Simulation summary

When the reaction O-H* + Hf(MeCp)2Me(OMe) → O-Hf(MeCp)2(OMe)* + CH4 (first ligand exchange) on silanol-terminated SiO2(101) in the α-cristobalite structure, α_OH = 4.9 OH/nm² (single silanols only) (1.63 nm² slab cell) is calculated with rev-vdW-DF2//r²SCAN+rVV10 (remark: not checked against measurements), the E_ads of the unreacted molecule (negative = bound) is -1.04 eV, the overall reaction energy, from separated reactants to separated products is -2.38 eV, the reaction energy from separated reactants to separated products, best site found is -2.48 eV, the pre-desorption reaction energy, from separated reactants to adsorbed products is -2.38 eV and the E_des of the gaseous product is 0.00 eV. When the reaction CHCH(O)CHC* + O* → CCHCH(C)O* + OH* on Ru(0001) is calculated with RPBE//rev-vdW-DF2, the reaction barrier referenced to the separately adsorbed reactants is 1.53 eV. When gaseous HNO (name: nitroxyl) is calculated with binary-encounter-Bethe (BEB) theory on Hartree-Fock orbitals with an ωB97M-V threshold (remark: not checked against measurements), the Maxwellian-averaged ionization rate coefficient at an electron temperature of 2 eV is 5.6e-17 m³/s, the Maxwellian-averaged ionization rate coefficient at an electron temperature of 3 eV is 4.6e-16 m³/s, the Maxwellian-averaged ionization rate coefficient at an electron temperature of 5 eV is 3.2e-15 m³/s and the Maxwellian-averaged ionization rate coefficient at an electron temperature of 10 eV is 1.8e-14 m³/s. We ran r²SCAN ΔSCF on r²SCAN+rVV10 geometries on a surface Si atom (bonded to H, 4 Ni and Si; 0.1 Å above the adsorbate-free surface's top heavy atom) beside reacted SiH3 (split into SiH2 (on Ni and Si) and H (on Si)) on clean NiSi(010) (Pnma setting, b the shortest axis) (at a coverage of 0.89/nm²) (remark: its lab check passed, but had no case like this; the thin slab distorts; the surface is metastable, as it has a lower form; other products may be lower) and found that its Si 2p3/2 core-level binding energy relative to E_F (calibrated against one experimental peak) is 99.09 eV, its silicon 2p3/2 core-electron binding energy shift (ΔCEBE) from the same level in the substrate is -0.47 eV, its initial-state part of BE(Si 2p3/2) − BE(substrate Si 2p3/2) is -0.58 eV and its final-state component of the Si 2p3/2 CLS (referenced to the substrate line) is 0.11 eV. We ran optB88-vdW//rev-vdW-DF2 on surface decomposition of SiI3CH2CHCH2* to SiI2CH2CHCH2* + I* on the Si termination of CoSi2(111) (remark: not checked against measurements) and found that its energy of reaction with all species adsorbed separately is -1.35 eV. We ran one-shot HSE06 on r²SCAN+rVV10 orbitals and geometries on a free-standing (-101) film of 8 cation layers cut from monoclinic (P21/c) Hf0.5Zr0.5O2 (Hf and Zr in alternate planes, with 1 NH3 taken up on each face per 35 Å² cell) (remark: not checked against measurements; sensitive to the arrangement of H) and found that its ionisation potential shift relative to the clean slab (measured from the bulk valence band maximum, averaged over the two faces) is -2.22 eV. When the reaction [C4H9S]* + MoCl5 → Cl* + [C4H9S]MoCl4 at a full inhibitor layer of butanethiol (bound by BuSH + OH* → C4H9S* + H2O; 2.7 per nm²), less one molecule per cell, on amorphous TiO2 film surface with an areal OH density of 4.1/nm² (lateral cell area: 1.46 nm²) is calculated with HSE06-D3(BJ)//r²SCAN+rVV10 (remark: not checked against measurements; from a constrained structure, not a true saddle; one patch of a glass that a learned potential made; the products lie above the transition state), the ΔE‡ relative to the separated reactants is -1.57 eV. We ran LAK on r²SCAN geometries on an In atom (bonded to 6 O; 3.95 Å from the defect) at an O vacancy holding one H (charge +1; as H on metal; the missing O was bonded to 2 Ga and 1 Zn; nearest metals Ga at 1.8 Å, Zn at 1.8 Å, Ga at 2.9 Å, Zn at 3.8 Å and Ga at 3.9 Å) in am-InGaZnO4 (remark: such values missed their lab check, which had only other elements; a learned potential made the glass) and found that its nuclear quadrupole interaction constant C_Q(¹¹⁵In) is -255 MHz.